PBEsol on r2SCAN geometries predicts that amorphous Ru50Zr50 with one Zr atom replaced by Bi (mean over sites) (remark: not checked against measurements; a learned potential made the glass; only 1 site gave a value; sites were chosen for an easy hop of the host's atom) has a binding energy to a neighbouring Zr vacancy (positive if they attract) of 0.33 eV and a barrier to hop into a neighbouring Zr vacancy of 0.26 eV.